Q: What does HSE06 give for O vacancy with added N near the amorphous HfO2/amorphous SiO2 interface (in the amorphous HfO2, 5.5 Å away from interface 1) (remark: one site in one model)?
A: The net spin moment (charge state +1) is 0.00 μB, the length of the N atom's shortest bond, to O (charge state +1) is 1.521 Å and the intrinsic atomic orbital (IAO) charge of the N atom (charge state +1) is -0.55 e.

Task: estimate the r2SCAN result for a complex of lutetium substituting for hafnium and titanium substituting for hafnium in monoclinic hafnia (space group P21/c) (charge -1, atom: O with 1 Ti at 1.83 Å, 1 Hf at 2.15 Å and 1 Lu at 2.21 Å, 1.8 Å from the defect).
Answer: Bader charge of O (ground state) -1.21 e and change in the Bader charge of O (from the perfect crystal) 0.09 e

Q: What does r2SCAN on HSE06 geometries give for B on N's site in h-BN (space group P63/mmc) (at the measured lattice, charge -1, spin 1/2, about C3v symmetry, nucleus: B with 3 N at 1.45 Å, 2.87 Å from the atom with the most spin)?
A: The quadrupole coupling eQVzz/h of ¹¹B is 3.77 MHz and the net spin on the atom (in its Voronoi cell) is 0.018 electrons.

Task: estimate the r2SCAN with a full core hole result for an O atom (neighbours Ga at 1.80 Å (which has 4 O), Ga at 1.88 Å (4 O), In at 2.14 Å (5 O)) in amorphous In-Ga-Zn oxide (In:Ga:Zn = 2:2:1) (defect-free, quenched sample 6, 1 eV broadening, energy scale calibrated to ZnO's measured peak) (remark: such values missed their lab check; a learned potential made the glass).
Answer: onset of the O K-edge absorption (where the cross-section reaches 0.25 Mb) 532.47 eV, centroid of the O K-edge absorption (over 528 to 548 eV) 538.75 eV, peak energy of the O K-edge absorption (1st of 4 peaks) 535.9 eV, peak energy of the O K-edge absorption (2nd of 4 peaks) 538.1 eV, peak energy of the O K-edge absorption (3rd of 4 peaks) 543.2 eV and peak energy of the O K-edge absorption (4th of 4 peaks) 544.9 eV

Task: estimate the r2SCAN+rVV10 result for a gain peak (mostly the Si-O stretch of O bonded to Hf and Si) in the infrared difference spectrum (after less before, reacting groups only, field normal to the surface, 20 cm-1 line width) of the step O-H* + (O)2Hf(NEtMe)2* → (O)3Hf(NEtMe)* + HNEtMe (earlier: Hf(NEtMe)4 binds at O-H and loses NEtMe as HNEtMe, then the grafted group loses NEtMe as HNEtMe to another O-H) on SiO2 (amorphous, surface OH: 4.1 nm⁻²) (A_cell = 1.5 nm²) (remark: not checked against measurements; one small patch, and a learned potential made the glass; the product may have lower forms).
Answer: infrared intensity gained (per cell, as that of one line of the same height) 270 km/mol

Q: What does DD-r2SCAN give for a complex of beryllium substituting for gallium and iron substituting for gallium in gallium nitride (lowest-energy structure taken separately for each charge) (remark: not checked against measurements)?
A: The relaxation volume (charge +1, Fermi level at the valence band top) is -3.6 Å³, the relaxation volume (charge +1, Fermi level at the conduction band bottom) is 2.4 Å³, the slope of the formation energy with tensile biaxial strain in the (001) plane (charge +1, Fermi level at the valence band top) is 114 meV/%, the slope of the formation energy with tensile strain under uniaxial stress along [100] (charge +1, Fermi level at the valence band top, minimum over orientations) is 21 meV/% and the slope of the formation energy with tensile strain under uniaxial stress along [100] (charge +1, Fermi level at the valence band top, maximum over orientations) is 74 meV/%.

Q: What does ωB97M-V//ωB97X-D3(BJ) give for gaseous Fe(CO)2(NO)2 (name: dicarbonyldinitrosyliron) (remark: spin-contaminated)?
A: The C 2p share of the orbital emptied by vertical ionization is 12 %, the O 2p share of the orbital emptied by vertical ionization is 10 % and the root-mean-square radius of the orbital emptied by vertical ionization is 1.4 Å.

Q: What does rev-vdW-DF2 give for CH3CH2CH adsorbed on Al-terminated D023-ZrAl3(110)?
A: The shortest bond from adsorbate C to surface Al is 2.00 Å, the longest C-H bond length within the adsorbate is 1.11 Å and the C-C bond length within the adsorbate is 1.53 Å.

Task: estimate the PBEsol result for a single Pt adatom at an A step (with a square microfacet) of Ru(0001).
Answer: energy at the step's foot relative to the terrace -1.244 eV

Q: What does RPBE at r2SCAN's lattice give for Si on In's site next to a vacancy of P in zinc-blende InP (space group F-43m) (charge 0, Cs symmetry, local vibrational mode: the 2nd highest of 6)?
A: The harmonic wavenumber (64-site cell, one k-point) is 376 cm-1.

Q: What does r2SCAN on r2SCAN+rVV10 geometries give for a surface Cu atom (bonded to 8 Cu, and to Xe of the adsorbate; level with the adsorbate-free surface's top heavy atom) beside reacted XeF2 (split into Xe (on Cu) and 2 × F (on Cu)) on clean Cu(100) surface (areal coverage of 0.99 per square nanometer) (remark: other products may be lower)?
A: The Bader charge of Cu (ground state) is 0.05 e and the Bader charge of Cu (with the core hole, counting its charge) is 0.52 e.

Q: What does HISS give for interstitial O in non-crystalline In-Ga oxide of metal ratio In:Ga = 1:1 (at a site where it relaxes in charge state 0 to a peroxide ion, with O–In bonds of 2.26, 2.31 and 2.41 Å on one O and 2.16 and 2.30 Å on the other) (remark: a learned potential made the glass; not checked against measurements, and a related check on crystals missed; a single hole may be bound too weakly; one site in one model; a lower form of another sort isn't counted)?
A: The transition level below conduction band (0/-1) is 0.81 eV, the transition level below conduction band (-1/-2) is 2.13 eV, the transition level above valence band (0/-1) is 2.75 eV and the transition level above valence band (-1/-2) is 1.44 eV.